Bismuth replacing hafnium (Bi<sub>Hf</sub>) (5-fold site) in CHf (space group P6<sub>3</sub>mc) (site fraction 1/16) was studied in PBEsol (remark: doubtful: the moment doesn't fit the electron count, so bands are partly filled on this k-mesh), where its calculated occupied-unoccupied gap equals 0.000 eV.